Computed values

Q: What does DFT-PBEsol give for the bcc Mo Σ17(530)/[001] symmetric tilt GB with S solute atoms (1.15 solute atoms/nm²) (remark: the same calculation in r2SCAN missed its lab check)?
A: The lowest segregation energy E_seg,min with respect to the most stable solute site in bulk Mo (negative if bound) is -2.20 eV.